Computed values

| crystal | symmetry | system | functional | remark | result |
|---|---|---|---|---|---|
| a-InGaZnO (In:Ga:Zn = 3:2:1) | - | Zn atom (bonded to 4 O; 2.67 Å from the defect) at interstitial H (charge -1; as H on metal; nearest metals In at 1.9 Å, In at 1.9 Å, Zn at 2.7 Å, In at 3.2 Å and In at 3.3 Å) | r2SCAN meta-GGA | such values missed their lab check; a learned potential made the glass; usually not the lowest form at this charge | QCC C_Q for Zn-67 21.8 MHz; EFG asymmetry parameter η 0.37 |
| a-InGaZnO (In:Ga:Zn = 1:1:2) | - | Zn atom (bonded to 4 O; 2.59 Å from the defect) at interstitial H (charge +1; as a hydroxyl; nearest metals Ga at 2.4 Å, Zn at 2.5 Å, Zn at 2.6 Å, Zn at 2.8 Å and Ga at 2.9 Å) | HSE06 on r²SCAN geometries | such values missed their lab check; a learned potential made the glass | QCC C_Q for Zn-67 -18.8 MHz |
| gas-phase reaction ZnEt2(NH2Me) → ZnEt2 + MeNH2 | - | - | ωB97M(2)//PBE0-D3(BJ) | not checked against measurements | bond dissociation enthalpy at 298 K 41.5 kJ mol⁻¹ |
| formation of [GeF3(OH)2]⁻ and H2O from [GeF2(OH)3]⁻ and HF in aqueous media | - | - | PBE0-D3(BJ)/SMD//B3LYP-D4 with 12 explicit outer waters | not checked against measurements, and ωB97M-V/SMD's mean absolute error on binding constants is 1.8 log units | log_10 K (25 °C) 2.5 |
| monoclinic (P21/c) HfO2 with Al on 6.25% of the cation sites, Ti on 3.12% of the cation sites and compensating vacancies on 1.56% of the O sites | - | stress-free, one quasi-random Hf29Al2TiO63 cell | r²SCAN+rVV10 | - | effective coordination number (ECN) of O 3.3; mean bond length at O sites 2.098 Å |
| single lithium adatom on suspended monolayer ZrS2 (1T polytype) without defects | - | at the first-order saddle point of the penetration path | r²SCAN+rVV10 | - | atom–sheet distance, measured from the sheet's mid-plane 0.01 Å; net atomic charge of Li from Bader analysis 0.84 e; minimum Li–S distance 2.17 Å; minimum Li–Zr distance 2.41 Å; E_def(sheet) 2.20 eV |
| gaseous Pd(allyl)F | - | name: (allyl)fluoropalladium | ωB97X-D3(BJ) | - | shortest central atom–ligand distance d(Pd–C) 2.048 Å; maximum Pd–C distance (central atom to ligand) 2.114 Å; R_Pd–F 1.942 Å; F-Pd-allyl angle 155 degrees |
| MoOF4 on Mo(110) with 23.2 preadsorbed B atoms per nm² | - | cell cross-section 1.12 nm^2 | RPBE//rev-vdW-DF2 | the same calculation in rev-vdW-DF2 missed its lab check on clean surfaces; it may split as it lands; it binds differently on the clean surface | ΔE_ads relative to the clean surface (positive = weaker adsorption) 2.20 eV |
| neutral Li atom interacting with a neutral Ne atom in vacuum | - | lowest electronic state found, head-on collision, vs. center-of-mass energy | scalar-relativistic PBE0 | not checked against measurements | r_min at 1 eV 1.456 Å; r_min at 3 eV 1.226 Å; r_min at 10 eV 0.989 Å; r_min at 30 eV 0.775 Å; r_min at 100 eV 0.524 Å; r_min at 300 eV 0.3117 Å |
| gaseous AlMe2(dmae) | - | name: (2-dimethylaminoethoxo)dimethylaluminium | r²SCAN-D4//ωB97X-D3(BJ) | not checked against measurements | vertical ionization potential 8.02 eV; adiabatic ionization potential 7.73 eV |
| Mo(CO)5···CH3OH precursor complex on the gas-phase oxidative-addition pathway to MoH(CH3O)(CO)5 | - | multiplicity = 1 | ωB97X-D3(BJ) | - | entropy minus the summed entropies of the isolated reactants, all at 1 bar and 298 K -142.2 J/(mol K); Σq_Hirshfeld (atoms of reactant 1) -0.19 e |
| neutral As atom interacting with a neutral Tc atom in vacuum | - | state: lowest found, energy reference: free atoms | scalar-relativistic LDA | not checked against measurements | pair potential V(r) at r = 0.7 Å 647.6 eV; pair potential V(r) at r = 0.8 Å 393.7 eV; pair potential V(r) at r = 0.9 Å 247.4 eV; pair potential V(r) at r = 1 Å 156.5 eV; pair potential V(r) at r = 1.1 Å 98.56 eV; pair potential V(r) at r = 1.2 Å 61.32 eV |
| HfO2 (Pbcn, SG 60) with scandium at 6.25% of cation sites, charge neutrality being kept by oxygen vacancies at 1.56% of oxygen sites | - | 0 GPa, Hf30Sc2O63 quasirandom supercell, single configuration | r²SCAN+rVV10 | - | effective coordination number (ECN) of Sc 5.4; mean bond length at Sc sites 2.079 Å; effective coordination number (ECN) of Hf 5.8; mean bond length at Hf sites 2.078 Å; effective coordination number (ECN) of O 2.9; mean bond length at O sites 2.078 Å |
| NH2- and NH-covered beta-phase Si3N4(10-10) (4.5 and 4.5 per nm², respectively) | - | surface N atom (bonded to H and 2 Si; 2.2 Å below the surface's top heavy atom; one of 6 alike) | r²SCAN on r²SCAN+rVV10 geometries | - | atoms-in-molecules (AIM) charge on N in the ground state -1.96 e; Bader charge of N with the core hole (hole charge included) -1.55 e |
| (101) surface of α-cristobalite SiO2 with a single-silanol density of 4.9 nm⁻² | - | O atom (in C6H20HfN3O3Sn; bonded to Hf and Sn; accepting an H bond from O) of the adsorbed product of the step Sn-O-H* + Hf(NMe2)4 → Sn-O-Hf(NMe2)3* + HNMe2 (earlier: SnCl4 binds at O-H and loses Cl as HCl, then H2O replaces the grafted group's Cl with OH, releasing HCl (three times)), adsorbed at an areal density of 0.61/nm² | r²SCAN+rVV10 | the product may have lower forms | bond length d(O-Hf) 1.95 Å; bond length d(O-Sn) 2.09 Å; H-bond distance as acceptor, measured to the H on the donor O 1.53 Å; height relative to the topmost heavy atom of the surface before adsorption 1.0 Å |
| Pca2₁ HfO2 with 3.12% Ba on cation sites, compensated by vacancies on 1.56% of O sites | - | (001) film, +2% biaxial strain, one Hf31BaO63 SQS | r2SCAN meta-GGA | not checked against measurements | mean static dielectric constant at fixed strain 25.4; static relative permittivity ε_r along the film normal at constant strain 26.6; mean optical dielectric constant 4.66; clamped static relative permittivity along a (long axis) 21.1; ε_22^S (static) 28.4; static dielectric tensor component ε_33 at fixed strain, with 3 along the polar axis c 26.6 |
| a-TiO2 slab with 4.1 surface OH per nm² | - | tetrakis(dimethylamido)hafnium adsorbed on a full inhibitor layer of acetic acid (bound by AcOH + OH* → C2H3O2* + H2O; 4.1 per nm²), less one molecule per cell,, simulation cell cross-section 1.46 nm² | optB88-vdW//r²SCAN+rVV10 | not checked against measurements; one patch of a glass that a learned potential made | molecular adsorption energy (negative if bound) -1.22 eV |
| TiSi2 | Cmcm | vacancy-mediated Ti self-diffusion jump, d = 3.57 Å, Δ(x, y, z) = (0, 0, 1) in fractional coordinates | PBEsol + a wind-force scattering model | the same calculation in r2SCAN missed its lab check; its sign is often wrong in transition metals | K (= Z*_w·ρ, j ∥ jump direction, negative along the electron flow) -398 micro-ohm cm |
| an isolated pair of neutral H and S atoms | - | lowest electronic state found, head-on collision, by centre-of-mass energy | scalar-relativistic MP2 | not checked against measurements | r_min at 1000 eV 0.1177 Å; r_min at 3000 eV 0.0543 Å |
| a-InGaZnO (In:Ga:Zn = 1:3:6) | - | O atom (bonded to 1 Ga and 2 Zn; 3.21 Å from the defect) at an O vacancy holding one H (charge +1; as H on metal; the missing O was bonded to 1 In and 2 Zn; nearest metals Zn at 1.9 Å, In at 2.1 Å, Zn at 2.4 Å, Zn at 3.0 Å and Zn at 3.0 Å) | HSE06 on r²SCAN geometries | such values missed their lab check; a learned potential made the glass | NQCC C_Q for ¹⁷O 6.22 MHz |
| β-MoSi2 | P6222 | Mg_i defect | DD-RSH-CAM | this charge state isn't settled | nearest-neighbour Mg–Si distance, charge state +2 2.26 Å; nearest-neighbour Mg–Si distance, charge state +1 2.27 Å |
| *Ru(CH2CCH2) → *Ru + *CH2CCH2 on Ru(0001) | - | - | harmonic transition-state theory on r²SCAN+rVV10//rev-vdW-DF2 | the same calculation in rev-vdW-DF2 missed its lab check on barriers | log10 k_f(200 °C) in s⁻¹ 9.5; log10 k_f(300 °C) in s⁻¹ 10.2; log10 k_f(400 °C) in s⁻¹ 10.7; log10 k_b (s⁻¹ per site, unit coverages) at 300 °C 9.6 |
| surface reaction CH2CCHC_ads → CHCCHC_ads + H_ads on NiSi(010) terminated by both Ni and Si atoms (axis convention b < a < c) | - | - | r²SCAN+rVV10//rev-vdW-DF2 | not checked against measurements; the surface itself rearranges | reaction energy at infinite separation of the adsorbed species 0.55 eV |
| HfCl4 on θ = 0.25 ML O (fcc hollows, 2×2) on Ir(111) | - | intact molecule, surface coverage 0.98 nm^-2 | r²SCAN+rVV10 | - | E_def,surf 0.33 eV; adsorbate preparation energy 1.61 eV; interaction term of the adsorption energy, with adsorbate and surface in their deformed geometries -4.46 eV; non-local van der Waals contribution to the adsorption energy -0.81 eV; change in zero-point energy upon adsorption 0.02 eV; highest-frequency harmonic mode of the adsorbate 377 cm-1 |
| monoclinic HfO2 | P21/c | C_O defect, charge -2, on the O site with 4 Hf at 2.14 to 2.25 Å, atom: Hf with 6 O at 2.08 to 2.31 Å and 1 C at 2.10 Å, 2.1 Å from the defect | r2SCAN meta-GGA | - | QTAIM atomic charge of Hf in the ground state 2.49 e; Bader charge difference Δq of Hf (defective minus pristine crystal) -0.16 e |
| gaseous Rh(CO)(PH3) | - | name: carbonyl(phosphine)rhodium | ωB97M-V//ωB97X-D3(BJ) | - | energy of the optimised anion relative to the vertically formed anion -0.33 eV |
| amorphous InGaZnO4 with a low mass density of 4.75 g cm⁻³ | - | Zn atom (bonded to 4 O at 1.88 to 2.13 Å), defect-free quenched configuration #4 | LAK on r²SCAN geometries | such values missed their lab check; a learned potential made the glass; the sign means little, as η is near 1 | QCC C_Q for Zn-67 -26.3 MHz |
| aqueous conversion of [Ru(C2H7NO)2(H2O)2]³⁺ (octahedral, doublet, ligand bound by 2 alcohol OH and 2 amine N, protonated at coordinated alcohol O ×2) to [Ru(C2H7NO)2(H2O)4]³⁺ (octahedral, doublet, ligand bound by 2 amine N, protonated at alcohol O ×2) | - | balanced by liquid water; ligand, in any protonation state: ethanolamine | LC-ωPBE-D3(BJ)/SMD//B3LYP-D4 with no outer waters | not checked against measurements | change in standard Gibbs free energy at 25 °C 51.3 kJ mol⁻¹ |
| gas-phase reaction B(OH) → B + OH | - | - | a collision-limit estimate on CCSD(T)//PBE0-D3(BJ) | not checked against measurements | common logarithm of an upper bound on the high-pressure-limit rate constant in s⁻¹ at 200 °C -54.7; common logarithm of an upper bound on the high-pressure-limit rate constant in s⁻¹ at 300 °C -42.3; common logarithm of an upper bound on the high-pressure-limit rate constant in s⁻¹ at 400 °C -33.6 |
| otherwise H-covered Si(001)-2×1 | - | band of the twist of SiH2 bonded to two Si (one mode per cell) at the reacting site before the step Cl* + H* → HCl(g) (with both atoms from the first of two neighbouring top atoms that aren't dimerised (SiH-Cl and SiH-H); each site atom also has an outer H), 2.4 nm² cell | r²SCAN+rVV10 | - | band position (harmonic approximation) 601 cm-1; ω_harm (D in place of H) 426 cm-1 |
| O vacancy near the interface of SiO2 on Si-strained Si0.75Ge0.25(001) | - | distance to interface 2 = 4.5 Å, in a-SiO2, Si coordination number 2 | HSE06 hybrid DFT | one site in one model; one charge is only metastable; not converged with the cell's size; this method missed its lab check | +2/0 CTL referenced to the VBM of amorphous SiO2 3.00 eV; E_CBM(a-SiO2) − ε(+2/0) 4.47 eV |
| HfZrO4 | Pc | Sr on Hf's site, an ordered alloy, in its lowest form at each charge | HSE06 hybrid DFT | not checked against measurements | lowest of the three principal elastic dipole components, charge -2, Fermi level pinned to the VBM (positive = lattice dilation) 13.9 eV; elastic dipole P_mid (intermediate eigenvalue, positive for outward expansion of the crystal), charge -2, E_F = VBM 21.0 eV; maximum principal elastic dipole, charge -2, E_F − E_VBM = 0 (positive for expansion) 26.7 eV |